First-principles data

AgCu4 (P4/nmm), (001) surface, 17.1 Å film / HSE12s / calculated bandgap: 0.00 eV
hexagonal RuB(11-20) (P-6m2), slab thickness = 9.9 Å / HSE06 (remark: doubtful: it includes the strain energy of another functional's geometry) / γ_surf: 3.17 J m-2
monoclinic Zr2NiCu(001) (P21/m), slab thickness = 11.9 Å / r²SCAN / calculated bandgap: 0.00 eV
BaSrZn2SiSn (P3m1), (11-20) surface, 8.9 Å film / r2SCAN+SOC / CBM depth below vacuum: 2.98 eV
rhombohedral BaTiH4(11-20) (R-3m), slab thickness = 6.9 Å / HSE06 (remark: doubtful: it includes the strain energy of another functional's geometry) / γ_surf: -0.23 J m-2
orthorhombic MgH2OCl2(100) (Pnma), slab thickness = 4.4 Å / PBEsol / γ_surf: 0.24 J m-2
monoclinic YSc2Hf3N6(010) (C2/m), slab thickness = 4.8 Å / r²SCAN / γ_surf: 3.31 J m-2
rhombohedral ordered Hg0.4Zn0.6Se0.8Te0.2 (R3m) / HSE03 / calculated smallest valence-to-conduction band gap at the same k-point: 0.491 eV / hole effective mass (harmonic mean over directions): 0.171 m_0
monoclinic Pd2AuAg2In2 (C2/m) / r²SCAN / electronic density of states near the Fermi level (within about 0.2 eV): 0.302 states/eV per atom
orthorhombic La2Rh4AgAs3 (C222), Rh-site Pd (site 2 of 3), 1 in every 12 substituted / r2SCAN+SOC (remark: doubtful: it includes the strain energy of another functional's geometry) / substitution energy: 0.38 eV
tetragonal Hf2Nb2CN3 (P4/mmm), neutral Hf on the Nb site, 32 atoms/cell / GAM / electronic density of states near the Fermi level (within about 0.4 eV): 0.397 states/eV per atom
2H-CuAlO2, Al-site Tl, 1 in every 18 substituted / r²SCAN / substitution energy: 8.54 eV
tetragonal Fe2ZnAl(100) (I-4m2), slab thickness = 5.4 Å / HSE06 (remark: doubtful) / work function Φ: 4.22 eV
orthorhombic ordered Mg0.2Cd0.2Hg0.6Te(010) (Imm2), slab thickness = 9.2 Å / AM05 / ionization potential (IP): 5.07 eV
tetragonal La9Ga4 (I4/m) / SevenNet-l3i5 (machine-learned potential) / formation energy: -0.39 eV atom⁻¹
tetragonal NbCuAl(110) (I4mm), slab thickness = 4.1 Å / PBEsol / work function Φ: 4.48 eV
triclinic Y5SiSe5 (P-1), neutral interstitial Se, 33-atom cell, μi = μi(pure element) / MACE-MPA-0 (machine-learned potential) / defect formation enthalpy ΔHf: -0.01 eV
ZrTi3Nb3 (P21/m), (001) surface, 14.6 Å film / PBEsol / γ_surf: 2.23 J m-2
Pd5Au (C2/m), (100) surface, 9.0 Å film / HSE06 / work function Φ: 5.36 eV
Cu4Ga3AlO8 (P2/m), neutral Ga vacancy (site 1 of 3), 32-atom cell, from the pure elements / r²SCAN / defect formation enthalpy ΔHf: 7.10 eV
monoclinic Au3Sn2Bi(010) (P21/m), slab thickness = 8.4 Å / PBEsol / mean nearest-neighbour (NN) spacing: 2.788 Å / slab thickness between the outermost nuclei: 7.003 Å / min. internuclear distance: 2.707 Å
BaRuP (P4/nmm), (101) surface, 7.4 Å film / optB88-vdW / work function Φ: 3.28 eV
cubic Fr2NaTlF6 (Fm-3m), F-site O, doped with 4.17% oxygen / TASK / total spin magnetic moment of the cell: 0.995 Bohr magnetons / maximum local spin moment: 0.835 Bohr magnetons
rhombohedral Li4CaSb2 (R-3m) / HSE06 / lattice constant a: 4.652 Å / length of lattice vector c: 24.31 Å / ρ_calc: 3.405 g cm⁻³ / mean nearest-neighbour (NN) spacing: 2.815 Å / min. internuclear distance: 2.691 Å